DFT results

Task: estimate the PBEsol result for HgS (mercury sulfide) (space group P3121) (at 4 GPa).
Answer: lattice constant a 3.812 Å, lattice constant c 9.318 Å, density 9.885 g/cm³ and change in volume -5.113 %
Experimentally, HgS (alpha, P3121) at ambient pressure has a density of 8.1 g/cm³ (298 K). Experimentally, HgS (cinnabar, P3121) at ambient pressure has a = 4.149, c = 9.495 Å (298 K, X-ray diffraction).

Task: estimate the PBE result for chalcopyrite copper gallium diselenide (space group I-42d).
Answer: lattice constant a 5.678 Å, lattice constant c 11.27 Å, density 5.325 g/cm³ and mean distance to the nearest neighbour 2.443 Å
Experiment gives CuGaSe2 (I-42d) a = 5.618, c = 11.01 Å (chalcopyrite, 298 K) and a density of 5.56 g/cm³ (chalcopyrite).

Q: What does PBEsol give for ordered Ga0.75Al0.25N (space group Amm2)?
A: The lattice constant a is 3.160 Å, the lattice constant b is 6.319 Å, the lattice constant c is 8.927 Å, the density is 5.444 g/cm³, the mean distance to the nearest neighbour is 1.918 Å and the shortest distance from Al to its first shell of neighbours is 1.898 Å.

Q: What does PBEsol give for ZrMoN2 (space group P-3m1)?
A: The lattice constant a is 2.933 Å, the lattice constant c is 5.797 Å, the density is 8.274 g/cm³, the mean distance to the nearest neighbour is 2.204 Å, the shortest distance from N to its first shell of neighbours is 2.179 Å and the longest distance from N to its first shell of neighbours is 2.280 Å.